Computed values

Calculations on Zr2HfTaGe4 (Pmmm) (-0.5% biaxial strain in the (010) plane) with PBE yield a longest distance from Zr to its first shell of neighbours of 2.729 Å and a strain normal to the (010) plane of 0.391 %. Calculations on Ti₃ZrO₈ (P2, monoclinic) (at 5 GPa) with PBEsol yield a longest distance from Zr to its first shell of neighbours of 2.188 Å and a change in volume of -2.488 %. Calculations on PbZrO3 (Amm2) (+1.2% biaxial strain in the (001) plane) with PBE yield a longest distance from Zr to its first shell of neighbours of 2.240 Å and a strain normal to the (001) plane of -1.077 %. With PBE, we obtain for ZrHfCo₄Si₄ (Cmmm, orthorhombic) (-3% uniaxial strain along [010]) a longest distance from Zr to its first shell of neighbours of 3.004 Å and a mean transverse strain of 0.995 %. Calculations on ZrBaTe₆ (Amm2, orthorhombic) (-3% biaxial strain in the (001) plane) with PBE+D3(BJ) yield a longest distance from Zr to its first shell of neighbours of 3.120 Å and a strain normal to the (001) plane of 1.354 %. With PBEsol, we obtain for ZrTi7N8 (C2/m) (+0.5% biaxial strain in the (001) plane) a longest distance from Zr to its first shell of neighbours of 2.192 Å and a strain normal to the (001) plane of -0.354 %. Calculations on Zr₂SrBaO₆ (Amm2, orthorhombic) (+4.5% biaxial strain in the (001) plane) with PBEsol yield a longest distance from Zr to its first shell of neighbours of 2.210 Å and a strain normal to the (001) plane of -3.221 %. With PBEsol, we obtain for ZrGe₃O₈ (C222, orthorhombic) (-1% biaxial strain in the (100) plane) a longest distance from Zr to its first shell of neighbours of 2.076 Å and a strain normal to the (100) plane of 1.042 %. With PBEsol, we obtain for TiZr₂HfO₈ (Pm, monoclinic) (+2.4% biaxial strain in the (001) plane) a longest distance from Zr to its first shell of neighbours of 2.355 Å and a strain normal to the (001) plane of -1.937 %. With PBEsol, we obtain for Zr₂Hf₃CN₄ (Immm, orthorhombic) (+2.4% biaxial strain in the (001) plane) a longest distance from Zr to its first shell of neighbours of 2.323 Å and a strain normal to the (001) plane of -1.467 %. Calculations on HfZrO₄ (HZO) (Pc, monoclinic) (-0.5% uniaxial strain along [100]) with PBE yield a longest distance from Zr to its first shell of neighbours of 2.291 Å and a mean transverse strain of 0.134 %. Calculations on PtZrSi₂ (Pmn2₁, orthorhombic) (-1.2% biaxial strain in the (010) plane) with PBE yield a longest distance from Zr to its first shell of neighbours of 3.638 Å and a strain normal to the (010) plane of 1.320 %. Calculations on Zr₂Hf₅C₇ (C2/m, monoclinic) (-3% biaxial strain in the (100) plane) with PBEsol yield a longest distance from Zr to its first shell of neighbours of 2.306 Å and a strain normal to the (100) plane of 1.721 %. With PBEsol, we obtain for HfZrTiN3 (Imm2) (+1.5% biaxial strain in the (001) plane) a longest distance from Zr to its first shell of neighbours of 2.279 Å and a strain normal to the (001) plane of -1.011 %. With PBEsol, we obtain for monoclinic ZrO2 (P21/c) (+2% uniaxial strain along [001]) a longest distance from Zr to its first shell of neighbours of 2.276 Å and a mean transverse strain of -0.466 %. Calculations on HfZrSi2 (Pmc21) with PBE yield a longest distance from Zr to its first shell of neighbours of 2.914 Å.